DFT results

Task: estimate the r²SCAN ΔSCF on r²SCAN+rVV10 geometries result for a surface Ru atom (bonded to 9 Ru, and to N and Hf of the adsorbate; 0.1 Å above the adsorbate-free surface's top heavy atom; one of 2 alike) beside the adsorbed product of the step Hf(NMe2)4 → Hf(NMe2)3* + NMe2* on clean Ru(0001) surface (at a coverage of 0.99/nm²) (remark: its lab check passed, but had no case like this; the product may have lower forms).
Answer: core-level Ru 3d5/2 binding energy (from the Fermi level, calibrated to one measured line) 279.81 eV, core-level Ru 3d5/2 binding-energy shift (relative to the substrate's own line) -0.19 eV, initial-state part of the Ru 3d5/2 shift (relative to the substrate's own line) -0.21 eV and final-state (screening) part of the Ru 3d5/2 shift (relative to the substrate's own line) 0.02 eV

Task: estimate the ωB97M-V//r²SCAN+rVV10 result for HfCp2Cl2 adsorbed on β-Si3N4(0001) with 6.0 F and 6.0 NH per nm² (coverage 0.67 per nm², intact) (remark: not checked against measurements).
Answer: adsorption energy (negative if bound) -0.80 eV

Task: estimate the TASK on r²SCAN geometries result for 4H-SiC (P63mc) with Sb on 2.08% of the Si sites (1.0×10²¹ cm⁻³) (periodic array of neutral dopants, site beside 4 C (hexagonal), at the undoped r2SCAN lattice, site symmetry 3m, no spin-orbit coupling) (remark: not checked against measurements; another form is close in energy, and other methods may prefer it).
Answer: Fermi level above the conduction band edge (undoped host with as many electrons in jellium) 0.382 eV

Q: What does LAK give for trigonal Cu2Al3 in P-3m1, no. 164 (remark: not checked against measurements)?
A: The Fermi surface area summed over both spins is 21.8 Å⁻², the mean Fermi velocity is 11.1 ×10⁵ m/s and the density of states at the Fermi level is 0.186 states/(eV atom).

Q: What does one-shot HSE06 on r²SCAN+rVV10 orbitals and geometries give for a free-standing (110) film of 5 cation layers cut from zinc blende (F-43m) GaN (Miller indices referred to a 4.5 × 4.5 × 4.5 Å cell, clean surface) (remark: not checked against measurements)?
A: The surface energy (mean of both faces) is 1.94 J/m², the energy relative to the bulk wurtzite (P63mc) phase is 712.8 meV per cation and the energy of the crystal that it was cut from relative to the bulk wurtzite (P63mc) phase is 17.9 meV per cation.

Task: estimate the HSE06+rVV10 on r²SCAN+rVV10 geometries result for lone Zn atom on a substrate-free pristine 1T-PtSe2 single layer (remark: not checked against measurements; a trap on the path costs more to leave).
Answer: barrier to pass through the sheet from where it lands 1.62 eV

Task: estimate the RPBE//r²SCAN+rVV10 result for hydroxylated MgO(111), with 13.1 bridging OH per nm², after adsorbing 2.2 HF per nm² (0.92 nm² cell) (remark: a rebuilt layer, which a real surface needn't reach).
Answer: shift of the vacuum level from the unmodified surface (against the potential deep in the slab) 1.23 eV

Task: estimate the r²SCAN ΔSCF result for B on Si's site in zinc-blende SiGe in F-43m (an ordered alloy, charge -1, atom: B with 4 Ge at 2.14 to 2.15 Å, part of the defect) (remark: such values missed their lab check, which had only other elements; metastable, as the same atoms form a lower defect; one k-point can split like atoms by about 0.3 eV).
Answer: core-level B 1s binding-energy shift (relative to B on Ge's site at charge -1) 0.40 eV, initial-state part of the B 1s shift (relative to B on Ge's site at charge -1) 0.61 eV and final-state (screening) part of the B 1s shift (relative to B on Ge's site at charge -1) -0.21 eV

Q: What does ωB97M-V//ωB97X-D3(BJ) give for Lu(OH)3 → Lu(OH)2 + OH (gas phase) (remark: not checked against measurements)?
A: The bond dissociation energy at 0 K is 5.19 eV.

Task: estimate the DFT-HSE06 result for substrate-free 1L black phosphorus (phosphorene) with one adsorbed In atom (remark: depends on the cell's size; not checked against measurements).
Answer: formation energy when neutral (from solid In) 1.03 eV

Task: estimate the DFT-HSE06 result for a missing W atom next to an adsorbed H atom in unsupported monolayer 2H-WS2 (remark: the spin is unsure; may be a broken-symmetry spin state; such sites, shapes and spins missed their lab check).
Answer: net spin moment (charge -1) 0.0 μB

Q: What does HSE06 on r²SCAN+rVV10 geometries give for Y-doped wurtzite Zn0.67Mg0.33O with Y on 8.33% of cation sites and charge-compensating vacancies on 4.17% of cation sites (zero stress, one Zn26Mg16Y4O48 SQS supercell, best unconstrained minimum-energy path found for switching 48 f.u.) (remark: not checked against measurements)?
A: The switching barrier is 53.8 meV per formula unit.